First-principles data

compound	symmetry	theory	result
Mg4Pd3Bi	P4/mmm	r2SCAN	enthalpy of formation -0.5 eV per atom
Mn3WO6	R3	PBE	total magnetic moment per atom 0.0 μB per atom